TiNbCN (space group #25) | MACE-MPA-0 (machine-learned potential) | energy of formation: -0.69 eV/atom
TiTaNbAl5 (space group P4/mmm) | r2SCAN-L | energy of formation: -0.37 eV/atom
K2SrCdNiS4 (space group #8) | hybrid DFT (HSE06) (remark: doubtful: it includes the strain energy of another functional's geometry) | energy of formation: -1.22 eV/atom
RhCuAl (space group #164) | rVV10 (remark: doubtful: it includes the strain energy of another functional's geometry) | energy of formation: -0.53 eV/atom
barium disulfide (BaS2) (space group #140) | PET-OMat-S (machine-learned potential) | energy of formation: -1.40 eV/atom
ordered Cs0.5Rb0.5HI2 (space group #97) | MS0 | energy of formation: -0.92 eV/atom
Ga5PBi2Sb2 (space group #160) | r2SCAN+D4 | energy of formation: -0.12 eV/atom
Ru3CuAl2 (space group P3m1) | PET-OMAD-S (machine-learned potential) | energy of formation: 0.02 eV/atom
BaPdInAl (space group #160) | DFT (r2SCAN) | energy of formation: -0.57 eV/atom
BiAsSeTe2 (space group #166) | DFT (LDA) (remark: doubtful: it includes the strain energy of another functional's geometry) | energy of formation: -0.14 eV/atom
Fe4Co2Al3Si3 (space group #44) | DFT (LDA) (remark: doubtful: it includes the strain energy of another functional's geometry) | energy of formation: -0.58 eV/atom
ordered InAs0.25P0.75 (space group #221) | DFT (LDA) | energy of formation: -0.04 eV/atom